CuGa2Te4 (space group P-42m) by PET-MAD-S 1.6 (machine-learned potential) (remark: without LO-TO splitting) → highest zone-center phonon 223 cm⁻¹
HfPdCo (space group I4mm) by PBEsol (remark: without LO-TO splitting) → highest zone-center phonon 203 cm⁻¹
Ba4Al (space group I4/m) by PBEsol (remark: without LO-TO splitting) → highest zone-center phonon 175 cm⁻¹
La2Y2Ge2O (space group I4/mmm) by SevenNet-0 (machine-learned potential) (remark: without LO-TO splitting) → highest zone-center phonon 209 cm⁻¹
BaSrAg2Sb2 (space group P-3m1) by PET-MAD-S 1.6 (machine-learned potential) (remark: without LO-TO splitting) → highest zone-center phonon 147 cm⁻¹
BaYPt4 (space group F-43m) by PBEsol (remark: without LO-TO splitting) → highest zone-center phonon 215 cm⁻¹
HgBe2Zn2STe4 (space group P1) by SevenNet-0 (machine-learned potential) (remark: without LO-TO splitting) → highest zone-center phonon 427 cm⁻¹
KBiHfTiO6 (space group F-43m) by PBEsol (remark: without LO-TO splitting) → highest zone-center phonon 856 cm⁻¹
Sr2Au4AgSn3 (space group P-4m2) by PET-OMat-S (machine-learned potential) (remark: without LO-TO splitting) → highest zone-center phonon 172 cm⁻¹
CoAl6Ge2 (space group P-6) by MACE-MPA-0 (machine-learned potential) (remark: without LO-TO splitting) → highest zone-center phonon 323 cm⁻¹
GaAl3P4 (space group Pmm2), +1.5% biaxial strain in the (100) plane by PBEsol (remark: without LO-TO splitting) → highest zone-center phonon 429 cm⁻¹
TaNbTe4 (space group R3m) by rVV10 (remark: without LO-TO splitting) → highest zone-center phonon 241 cm⁻¹